Computed values

| compound | space group | case | method | mean outward shift of the defect site's first shell of neighbours [Å] | largest shift of a host atom [Å] |
|---|---|---|---|---|---|
| monoclinic GeSiN2O | Cm | neutral N vacancy (next to 1 Ge and 2 Si), 30 atoms/cell | GGA-PBEsol | -0.066 | 0.419 |